Simulation summary

crystal & symmetry & case & method & result \\
\hline
KPtS6I & P312 & -0.75% biaxial strain in the (10-10) plane & DFT (PBE) & density of states within about 0.2 eV of the Fermi level 0.819 states/eV per atom \\
TiBiO$_3$ & Pm$\bar{3}$m, no. 221 & - & DFT (PBEsol) & density of states within about 0.2 eV of the Fermi level 0.478 states/eV per atom; shear modulus (Hill average) 47.06 GPa; Young's modulus (Hill average) 130.6 GPa; elastic constant C11 308.2 GPa; elastic constant C12 136.7 GPa; elastic constant C44 30.75 GPa \\
Mn$_2$NiCd & P4/mmm, no. 123 & at the lattice parameters of Mn$_2$NiAg & DFT (PBE) & density of states within about 0.2 eV of the Fermi level 0.839 states/eV per atom; mean Fermi velocity 3.217 10⁵ m/s; spin polarisation near the Fermi level -59.68 %; largest spin moment on one atom 3.469 μB \\
HfSi$_4$CGe$_4$ & R3m, no. 160 & - & r2SCAN meta-GGA & density of states within about 0.2 eV of the Fermi level 0.442 states/eV per atom \\
MnAgAl$_2$ & P4/mmm, no. 123 & - & DFT-LDA & density of states within about 0.2 eV of the Fermi level 0.496 states/eV per atom; mean Fermi velocity 4.005 10⁵ m/s; spin polarisation near the Fermi level -22.60 %; largest spin moment on one atom 2.066 μB \\
Cu$_3$Zn & Pmmm, no. 47 & - & DFT (PBE) & density of states within about 0.2 eV of the Fermi level 0.298 states/eV per atom; mean Fermi velocity 9.516 10⁵ m/s \\
C15 CaPt$_2$ & - & - & r2SCAN meta-GGA & density of states within about 0.2 eV of the Fermi level 0.652 states/eV per atom \\
ordered Ba$_{0.5}$Ca$_{0.5}$RuO$_3$ & I$\bar{4}$2m, no. 121 & at the lattice parameters of SrCaRu$_2$O$_6$ & SCAN & density of states within about 0.2 eV of the Fermi level 0.756 states/eV per atom \\